First-principles data

At the GGA-PBEsol level, Na2LiPSe4 (I-4) shows a calculated bandgap energy of 1.32 eV.
According to HSE, the (100) NaAcPb2S4 surface (I4/mmm) (5.9 Å film) has a surface formation energy of 0.23 J/m2.
At the r²SCAN level, the (100) KFeAgF6 surface (C2) (11.8 Å film) shows a conduction band minimum below the vacuum level of 7.00 eV.
According to SevenNet-l3i5 (machine-learned potential), a substitutional Ga impurity at the Ge site (Ga_{Ge}) in Na2TiGeO5 (P4/nmm) (1 in 4) has a substitution energy of 1.25 eV.